| Formula | Space group | Method | Result |
|---|---|---|---|
| NbRu6Al5 | Cmmm | r2SCAN meta-GGA | unscreened Drude ħω_p 4.63 eV; smallest principal value of unscreened ħω_p 4.32 eV; lowest bulk plasmon energy 23.04 eV; solar absorptance at zero transmittance 46 %; visible light transmittance of a 10 nm film 36 %; spectral width of the hyperbolic regime 0.00 eV |
| Ac3AuO6 | P2/m | r2SCAN meta-GGA | energy separation ΔE to the next valence band 0.12 eV |
| barium bismuth zinc oxide Ba2BiZnO6 | #225 | HSE06 hybrid DFT | calculated E_g 0.00 eV |
| K3ZnH5 | I4/mcm | r2SCAN meta-GGA | shortest Zn–H distance 1.64 angstrom; shortest K–H distance 2.74 angstrom |
| K2TiSi3O9 | #146 | r2SCAN meta-GGA | single-crystal elastic constant C11 115 GPa; single-crystal elastic constant C12 30.4 GPa; single-crystal elastic constant C13 17.6 GPa; single-crystal elastic constant C33 90.4 GPa; single-crystal elastic constant C44 46.3 GPa; single-crystal elastic constant C14 -6.3 GPa |
| FeSbO2Br | #4 | r2SCAN+U+rVV10 | mean local plus induced spin moment per Fe atom 4 Bohr magnetons |
| intermetallic MgCuZn4 | #51 | r2SCAN meta-GGA | Cu 3d projected DOS at the Fermi level (states/eV per Cu atom) 0.055; Zn 3d projected DOS at the Fermi level (states/eV per Zn atom) 0.005 |
| intermetallic La6RuZn2 | #38 | r2SCAN meta-GGA | calculated density 6.75 g/cm3 |
| LaRhAl5 | P4/mmm | r2SCAN meta-GGA | unscreened Drude ħω_p 4.79 eV; smallest principal value of unscreened ħω_p 3.34 eV; lowest bulk plasmon energy 15.02 eV; Q_LSP (−ε′/ε″) at 633 nm 0.01; solar absorptance at zero transmittance 43 %; visible light transmittance of a 10 nm film 25 % |
| NiSn(PO4)2 | P21/m | r2SCAN+U | single-crystal elastic constant C46 2.5 GPa |
| calcium manganese fluoride CaMnF4 | #15 | HSE06 hybrid DFT | calculated direct gap E_g^dir 5.56 eV |
| Fr2Cu3FeF12 | C2/m | r2SCAN+U | magnetization 0.13 T; electron spin polarisation at ε_F 75 % |
| Li2PbPaBr8 | P-1 | r2SCAN+rVV10 | main component V_zz of the EFG tensor at Li 0.081 ×10²¹ V/m²; η of the EFG at Li 0.57; Li quadrupolar coupling constant C_Q (absolute value) 0.079 MHz; position of the highest-frequency peak in the lithium NQR spectrum 0.041 MHz; main component V_zz of the EFG tensor at Pb -17.9 ×10²¹ V/m²; η of the EFG at Pb 0.81 |
| terbium gold antimonide Tb3Au3Sb4 | #220 | r2SCAN meta-GGA | electron DOS effective mass 0.46 m₀; N_c at 300 K 7.8e+18 cm⁻³; energy separation to the next conduction band 0.00 eV; valence-band hole effective mass 1.2 m₀; density of states effective mass of holes 5.3 m₀; effective valence band density of states (300 K) 3.1e+20 cm⁻³ |
| lanthanum copper oxide La3CuO6 | #36 | r2SCAN meta-GGA | bulk modulus K 116 GPa |
| SmFe3(BO3)4 | #155 | r2SCAN+U | main component V_zz of the EFG tensor at Fe -1.60 ×10²¹ V/m²; η of the EFG at Fe 0.03 |